{"formula": "Nb2Pt9Ag", "sg": "P4/mmm, tetragonal", "xc": "DFT (r2SCAN)", "D(EF) [per eV per atom]": 0.43}
{"formula": "EuPb2Bi", "sg": "P4/mmm, tetragonal", "xc": "r2SCAN+rVV10", "D(EF) [per eV per atom]": 0.63}